We ran r2SCAN+rVV10 on a-Al0.86Zr0.14O1.57 (remark: a learned potential made the glass) and found that its density is 3.647 g/cm³, its Young's modulus is 156 GPa, its mean coordination of the cations is 4.94, its mean bond length is 1.875 Å and its formation energy is -3.30 eV/atom. When a-Si0.62Al0.27Ca0.11OxNy (N/(N+O) = 0.37) is calculated with r2SCAN+rVV10 (remark: a learned potential made the glass), the density is 2.873 g/cm³, the Young's modulus is 142 GPa, the mean coordination of the cations is 4.29, the mean bond length is 1.833 Å and the formation energy is -2.34 eV/atom. When a-As37Se63 is calculated with a learned potential, the density is 4.246 g/cm³, the number density is 33.01 atoms/nm³ and the mean coordination is 2.374. When a-As19Ge31Te50 is calculated with a learned potential, the density is 5.193 g/cm³, the number density is 31.10 atoms/nm³ and the mean coordination is 2.895. We ran r2SCAN+rVV10 on a-Al0.59Y0.28Zr0.13O1.565 (remark: a learned potential made the glass) and found that its density is 4.130 g/cm³, its Young's modulus is 133 GPa, its mean coordination of the cations is 5.35, its mean bond length is 2.030 Å and its formation energy is -3.47 eV/atom. When amorphous Si93Zr7 oxide is calculated with r2SCAN+rVV10 (remark: a learned potential made the glass), the density is 2.414 g/cm³, the Young's modulus is 66.2 GPa, the mean coordination of the cations is 4.07, the mean bond length is 1.652 Å and the formation energy is -3.00 eV/atom. We ran r2SCAN+rVV10 on a-Si0.7P0.16Mg0.14O1.94 (remark: a learned potential made the glass) and found that its density is 2.391 g/cm³, its Young's modulus is 68.5 GPa, its mean coordination of the cations is 4.08, its mean bond length is 1.670 Å and its formation energy is -2.85 eV/atom. When a-Si0.31Zr0.24Al0.23B0.22O1.775 is calculated with r2SCAN+rVV10 (remark: a learned potential made the glass), the density is 3.149 g/cm³, the Young's modulus is 82.9 GPa, the mean coordination of the cations is 4.41, the mean bond length is 1.797 Å and the formation energy is -3.06 eV/atom. We ran r2SCAN+rVV10 on a-Sn0.37Zn0.34Ga0.29O1.515 (remark: a learned potential made the glass) and found that its density is 6.037 g/cm³, its Young's modulus is 111 GPa, its mean coordination of the cations is 5.09, its mean bond length is 2.004 Å and its formation energy is -1.78 eV/atom. We ran a learned potential on a-Si0.36Mg0.25Y0.24La0.15O1.555 and found that its density is 4.049 g/cm³, its number density is 74.84 atoms/nm³ and its mean coordination of the cations is 5.384. We ran r2SCAN+rVV10 on a-Si0.61Al0.15Mg0.13B0.11OxNy (N/(N+O) = 0.6) (remark: a learned potential made the glass) and found that its density is 2.790 g/cm³, its Young's modulus is 162 GPa, its mean coordination of the cations is 3.99, its mean bond length is 1.768 Å and its formation energy is -1.78 eV/atom. When a-As47Se41.5Si11.5 is calculated with a learned potential, the density is 3.889 g/cm³, the number density is 32.88 atoms/nm³ and the mean coordination is 2.704. We ran a learned potential on a-Ge14Sb25Se34.8Si17Te9.2 and found that its density is 4.501 g/cm³, its number density is 32.03 atoms/nm³ and its mean coordination is 2.98. We ran DFT (r2SCAN) on amorphous Co89Hf11 (remark: a learned potential made the glass) and found that its density is 9.996 g/cm³, its mean bond length is 2.578 Å and its formation energy is 0.00298 eV/atom. We ran r2SCAN+rVV10 on a-Sb49Se51 (remark: a learned potential made the glass) and found that its density is 5.405 g/cm³, its Young's modulus is 21.3 GPa, its mean coordination is 2.64, its mean bond length is 2.699 Å and its formation energy is -0.132 eV/atom. When a-Si0.69Mg0.31O1.69 is calculated with r2SCAN+rVV10 (remark: a learned potential made the glass), the density is 2.525 g/cm³, the Young's modulus is 78.8 GPa, the mean coordination of the cations is 4.19, the mean bond length is 1.760 Å and the formation energy is -2.96 eV/atom.